Calculated properties

* InGaZnO4 quenched into the amorphous state at 3 K ps⁻¹, Zn atom (bonded to 5 O; to 4 O without the defect; 2.53 Å from the defect) at interstitial H (charge +1; as a hydroxyl; nearest metals Zn at 2.4 Å, Zn at 2.5 Å, In at 2.6 Å, In at 2.8 Å and Ga at 3.3 Å): LAK on r2SCAN geometries (remark: such values missed their lab check; a learned potential made the glass; the sign means little, as η is near 1) quadrupole coupling C_Q of ⁶⁷Zn -5.2 MHz
* amorphous InGaZnO_x (In/Ga/Zn molar ratio 1/1/2), Zn atom (bonded to 5 O; to 4 O without the defect; 2.44 Å from the defect) at interstitial H (charge -1; as a hydroxyl; nearest metals Zn at 2.4 Å, Zn at 2.5 Å, Zn at 2.6 Å, In at 2.8 Å and Zn at 3.1 Å): r²SCAN (remark: such values missed their lab check; a learned potential made the glass; it may ionize in a larger cell; metals trap two of the electrons, and in HSE06 such forms are almost never as stable as charge +1) quadrupole coupling C_Q of ⁶⁷Zn -19.3 MHz, field-gradient asymmetry η 0.19
* amorphous ternary oxide containing gallium and zinc in a mole ratio of 1 to 5, Zn atom (bonded to 4 O at 1.91 to 2.02 Å) (the 2nd highest in coupling of 3 such), defect-free, melt-quenched sample 1: r²SCAN (remark: such values missed their lab check; a learned potential made the glass) quadrupole coupling C_Q of ⁶⁷Zn 23.7 MHz, field-gradient asymmetry η 0.49
* amorphous ternary oxide containing indium and zinc in a mole ratio of 1 to 1, Zn atom (bonded to 4 O at 1.93 to 1.98 Å) (the higher in coupling of 2 such), defect-free, melt-quenched sample 3: LAK on r2SCAN geometries (remark: such values missed their lab check; a learned potential made the glass) quadrupole coupling C_Q of ⁶⁷Zn 29.5 MHz